K3AsO4 (Pnma, No. 62), temperature: 300 by Boltzmann equation in r2SCAN -> mean width of the phonons, as a share of their frequency, at 300 K by the Boltzmann equation in r2SCAN 11.9 %
Cs4LuSc3O8 (P212121, No. 19) by Boltzmann equation in r2SCAN -> mean width of the phonons, as a share of their frequency, at 300 K by the Boltzmann equation in r2SCAN 17.1 %
RbSbF4 (P21/m, No. 11), temperature: 300 by Boltzmann equation in r2SCAN -> mean width of the phonons, as a share of their frequency, at 300 K by the Boltzmann equation in r2SCAN 21.5 %
Ba3ZrO5 (Pmm2, No. 25), temperature: 300 by Boltzmann equation in r2SCAN -> mean width of the phonons, as a share of their frequency, at 300 K by the Boltzmann equation in r2SCAN 16.4 %
Rb2TeO3 (rubidium tellurite) (P-3, No. 147), temperature: 300 by Boltzmann equation in r2SCAN -> mean width of the phonons, as a share of their frequency, at 300 K by the Boltzmann equation in r2SCAN 18.9 %
Cd4Al6O12Te (I-43m), temperature: 300 by Boltzmann equation in r2SCAN -> mean width of the phonons, as a share of their frequency, at 300 K by the Boltzmann equation in r2SCAN 1.3 %
LiLuS2 (R-3m, No. 166), temperature: 300 by Boltzmann equation in r2SCAN -> mean width of the phonons, as a share of their frequency, at 300 K by the Boltzmann equation in r2SCAN 8.4 %
Sr3Bi2Te2S4 (R-3m, No. 166) by r2SCAN+rVV10 -> mean width of the phonons, as a share of their frequency, at 300 K by the Boltzmann equation in r2SCAN 1.7 %, free path beyond which half of the heat is carried at 300 K by the Boltzmann equation in r2SCAN 24.5 nm, mean lattice thermal conductivity with one isotope of each element at 300 K by the Boltzmann equation in r2SCAN 2.29 W/(m K)